- baddeleyite-type HfO2, hafnium-site bismuth, net spin 0 μB at charge +1 and 1 μB at charge 0: HSE (remark: one charge is never the lowest (negative U); such values missed their lab check) spectral width of the emission at T = 0 K (e⁻ capture, initial q = +1) 0.64 eV
- monoclinic P21/c HfO2 with 9.38% cation-site Pb doping and 4.69% of O sites vacant for charge compensation, stress-free, one quasi-random Hf29Pb3O61 cell: r²SCAN mean strain-clamped static permittivity, electronic plus ionic 19.8, lowest principal low-frequency permittivity at constant strain, electronic plus ionic 17.1, middle eigenvalue of the static dielectric tensor at fixed strain 20.8, highest principal static relative permittivity at constant strain 21.5
- dissociation of adsorbed CH3C(O)O into adsorbed CH2C(O)O and H on Rh(211): harmonic transition-state theory on rev-vdW-DF2 (remark: this method missed its lab check on barriers) 200 °C forward rate constant, log10(k/s⁻¹) 1.7, 300 °C forward rate constant, log10(k/s⁻¹) 3.5, 400 °C forward rate constant, log10(k/s⁻¹) 4.7, log10 of the reverse rate constant in s⁻¹ at 300 °C, per site at unit coverages 6.3
- bare anatase TiO2(101), ordered monolayer of the thiol C18H38S (R-SH → RS* + H*, R = octadecyl, H* on a surface anion), 2.58 molecules per nm², 1 per cell: optB88-vdW on rev-vdW-DF2 geometries (remark: not checked against measurements; protons moved, so the layer isn't quite the equation's product) SAM formation energy per molecule vs the unfunctionalized surface and gas-phase precursor (negative if exothermic) -2.98 eV
- gas-phase ClF2 fragmenting into ClF and atomic fluorine: ωB97M-V//ωB97X-D3(BJ) (remark: not checked against measurements) dissociation energy at 0 K 0.74 eV
- alpha-quartz SiO2, silicon-site carbon neighboring silicon-site zirconium, charge 0, C1 symmetry, local vibrational mode: the 5th highest of 5, mostly of atoms other than the defect's C, in a phonon gap: r²SCAN (remark: its lab check passed, but had no case like this; the structure may be metastable in r2SCAN; may lie within the host's longitudinal optical band) harmonic wavenumber 907 1/cm, ω_harm (¹²C → ¹³C at the defect's C) 904 1/cm
- reaction Co(CH3CH(CH3)NCHCNCH(CH3)CH3)(iPr-dad)* → Co(iPr-dad)* + CH3CH(CH3)NCHCNCH(CH3)CH3* on Si-terminated CoSi2(111), iPr-dad: 1,4-diisopropyl-1,4-diazabutadiene: rev-vdW-DF2 (remark: the barrier may be too low, as DFT didn't follow the whole path; the barrier may be far too high, as the path may not begin at the reactant's lowest pose; DFT didn't follow the whole path) breaking Co-C bond distance at the TS 2.57 Å, magnitude of the imaginary frequency at the transition state in the rigid-slab approximation 67 1/cm, net Bader charge on the adsorbate in the activated complex -2.66 e, change in forward activation energy on including zero-point energy -0.04 eV
- low-density a-InGaZnO4 (ρ = 5.24 g/cm³), Ga atom (bonded to 5 O; 3.64 Å from the defect) at interstitial H (charge -1; as H on metal; nearest metals Ga at 1.5 Å, Zn at 2.7 Å, Ga at 2.8 Å, Ga at 3.0 Å and In at 3.0 Å): r²SCAN (remark: not checked against measurements; a learned potential made the glass; usually not the lowest form at this charge; without the cell's charged background, about 0.2 eV higher per unit of positive charge; with the core hole its sign may differ) Ga 1s BE shift (initial state only) vs. mean Ga BE of the defect-free film 0.25 eV, initial-state ΔBE(Ga 1s) vs. the same atom without the defect 0.15 eV